Computed values

Ca2TiPt4Si3 [P-4m2]
functional: r2SCAN
main component Vzz of the EFG tensor at Ca: 1.13 ×10²¹ V/m²
ηQ(Ca): 0.82
magnitude of e²qQ/h at the Ca site: 1.11 MHz
highest Ca NQR frequency: 0.221 MHz
main component Vzz of the EFG tensor at Ti: 1.53 ×10²¹ V/m²
ηQ(Ti): 0.00

hexagonal Cu₂LaZn₃ [No. 191]
functional: r2SCAN
ε′(633 nm): -7.1
Im(ε) at 633 nm: 13

monoclinic BaNNb₃O₇ [No. 8]
functional: r2SCAN
dNN(Nb–N): 1.77 angstrom
dNN(Nb–O): 1.79 angstrom
dNN(Ba–N): 2.71 angstrom
dNN(Ba–O): 2.73 angstrom

monoclinic C₁₄H₁₀Ag₂N₂O₉ [No. 15]
functional: r²SCAN+rVV10
dNN(O–H): 0.97 angstrom
dNN(C–H): 1.08 angstrom
dNN(O–N): 1.23 angstrom
dNN(C–O): 1.25 angstrom
dNN(C–C): 1.39 angstrom
dNN(Ag–O): 2.11 angstrom